Simulation summary

We ran r²SCAN+rVV10 on Hf(NEt2)4 adsorbed on bare Cu2O(111) (coverage 0.81 per nm², intact) (remark: not checked against measurements) and found that its adsorption energy, defined as E(adsorbate/surface) − E(surface) − E(free adsorbate) is -3.28 eV.
When a surface Al atom (bonded to 2 F and O, and to C of the adsorbate; level with the adsorbate-free surface's top heavy atom) beside reacted InMe3 (split into C2H6In (on F) and CH3 (on Al)) on amorphous Al2O3 surface with F at an areal density of 7.2 atoms/nm² (coverage 0.90 per nm²) is calculated with r²SCAN ΔSCF on r²SCAN+rVV10 geometries (remark: its lab check passed, but had no case like this; one small patch, and a learned potential made the glass; the surface is metastable, as it has a lower form; other products may be lower), the Al 2p3/2 CLS relative to the substrate component is 0.02 eV, the Al 2p3/2 CLS in the initial-state approximation, relative to the substrate peak is -0.41 eV and the ΔBE_final(Al 2p3/2) vs. substrate peak is 0.43 eV.
We ran rev-vdW-DF2//r²SCAN+rVV10 on the reaction Hf(NMe2)4 → HfC8H24N4(H)* (in which the surface's O-H bond parts, with what it took from the surface in brackets; Hf(NMe2)4 = tetrakis(dimethylamido)hafnium) at a full inhibitor layer of hexafluoroacetylacetone (enol) (bound by Hhfac + OH* → C5HO2F6* + H2O; 2.5 per nm²) on amorphous HfO2 surface bearing 6.7 OH groups per nm² (1.19 nm² cell) (remark: not checked against measurements; an unconfirmed saddle; one patch of a glass that a learned potential made) and found that its transition-state level, with the zero of energy at the separated reactants is 0.44 eV, its activation energy from the adsorbed state is 0.99 eV and its change in transition-state energy due to the inhibitor (inhibited − uninhibited, most favorable site on each) is 2.32 eV.
We ran DFT-PBEsol on the Σ51 (551)[1-10] symmetric tilt grain boundary in diamond-cubic C (remark: from thin grains and few k-points, so it can be tenths of an eV off) and found that its theoretical energy gap Eg is 3.41 eV.